Simulation summary

harmonic transition-state theory on RPBE//rev-vdW-DF2 gives dissociation of adsorbed O₂ into 2 adsorbed O atoms on Ru(10-15) at an O precoverage of 8.9 nm⁻² (1.35 nm² of surface per periodic cell) (remark: the layer rearranges into a higher form than its reference, and a lower one may exist; the search may have missed a lower arrangement of the layer; any barrier to entering the layer is left out) a log10 of the reaction probability per collision from the gas (300 °C, if the layer doesn't block it) of -1.6. harmonic transition-state theory on r²SCAN+rVV10//rev-vdW-DF2 predicts that the reaction MoH2Cp2* → MoH2(Cp)* + (Cp)* on Mo(110) precovered with 1.1 (Cp) per nm² (1.75 nm² cell) (remark: the same calculation in rev-vdW-DF2 missed its lab check on clean surfaces' barriers; the barrier may be far too high, as the path may not begin at the reactant's lowest pose; may be too fast, as any rise to the separated fragments isn't counted) has a log10 of the reaction probability per collision from the gas (300 °C, if the layer doesn't block it) of 0.0. harmonic transition-state theory on RPBE//rev-vdW-DF2 predicts that the reaction Rh(acac)(CO)2* → Rh(acac)(CO)* + CO* on Rh(111) precovered with 10.2 O per nm² (1.57 nm² cell, acac: acetylacetonate) (remark: any barrier to entering the layer is left out; DFT didn't follow the whole path; may be too fast, as any rise to the separated fragments isn't counted) has a log10 of the reaction probability per collision from the gas (300 °C, if the layer doesn't block it) of -17.6.